DFT results

At the DFT (r2SCAN) level, Cu4FeS4 [I-42m] (at 3 GPa) shows an a-axis lattice constant of 5.277 Å, a c of 10.41 Å, a D_calc of 5.020 g/cc, a mean nearest-neighbour (NN) spacing of 2.264 Å, a minimum distance from Cu to its nearest neighbors of 2.257 Å and a d_max from Cu to its first coordination shell of 2.281 Å.